non-crystalline InGaZnO4, O atom (bonded to 2 In, 1 Ga and 1 Zn; 3.27 Å from the defect) at an O vacancy (charge +2; the missing O was bonded to 2 Ga and 1 Zn; nearest metals Ga at 2.3 Å, Zn at 2.4 Å, Ga at 2.4 Å, Ga at 3.1 Å and In at 3.5 Å) by r²SCAN (remark: not checked against measurements; a learned potential made the glass; without the cell's charged background, about 0.2 eV higher per unit of positive charge; with the core hole its sign may differ) => initial-state chemical shift of the O 1s binding energy from its mean in the defect-free film 0.54 eV, defect-induced initial-state shift in the O 1s binding energy of the same atom 0.17 eV
F_i in a-In-Ga-Zn-O (In:Ga:Zn = 1:4:1), site of a threefold-coordinated fluoride anion at charge -1, F bound to Ga at 2.07 and 2.24 Å and In at 2.35 Å, E_F at the bottom of the conduction band, ½F2 reference by HSE (remark: a learned potential made the glass; not checked against measurements; one site in one model) => energy required to form the defect in charge state -1 -3.05 eV
O vacancy near the amorphous HfO2/amorphous In3GaZn2O8 interface, 1.4 Å into the amorphous HfO2 from interface 2, total charge 0, reaction: the O vacancy + H2 → 2 H on its cations by r²SCAN (remark: one path at one site in one model; the H2 is bound to the site; the start is hardly a minimum; only H's modes are counted, with one too many at the saddle; not checked against measurements) => ZPE correction to the forward barrier (H) -0.029 eV, ZPE(TS) − ZPE(initial state), D isotope -0.020 eV, zero-point contribution to the barrier of the back reaction with hydrogen 0.010 eV, change in reverse barrier height due to zero-point energy, D case 0.007 eV, zero-point energy of the products minus that of the reactants, with hydrogen -0.039 eV, difference in zero-point energy between products and reactants, with deuterium -0.027 eV
step in which adsorbed MoHCl3 and adsorbed H react to give adsorbed MoCl3 and adsorbed H2 on Mo(110) by r2SCAN+rVV10//rev-vdW-DF2 (remark: this method puts whole depositions too far uphill) => ΔE_rxn (species adsorbed separately) 1.63 eV